a Si dangling bond (backed by three C) with added H near the interface of SiO2 on the polar faces of 4H-SiC (model 2) (0.8 Å into the 4H-SiC from interface 1, the Si face, (0001), of 4H-SiC against SiO2) was studied in HSE (remark: one site in one model; shallow levels aren't counted; a lower structure may be missing), where its most stable charge state from the VBM to the CBM of 4H-SiC equals 0.00 e.
Within r²SCAN, an undercoordinated C site (three Si neighbors, one dangling bond) to which H has been added near the boundary between Al2O3 and 4H-SiC(0001) (1.1 Å into the 4H-SiC from interface 2, the C face, (000-1), of 4H-SiC against Al2O3) (remark: one site in one model; shallow levels aren't counted; a lower structure may be missing) is found to have a most stable charge state from the VBM to the CBM of 4H-SiC of 0.00 e.